With r2SCAN, we obtain for a freestanding 0.63 nm thick membrane with (100) surface orientation, made of molybdenum (Mo) [Im-3m, no. 229] (4 atomic layers, with 10.1 H atoms/nm² adsorbed in an ordered layer on the top face) a height of H above the film's highest atom of 1.05 Å and a shortest distance from adsorbed H to Mo of 1.90 Å.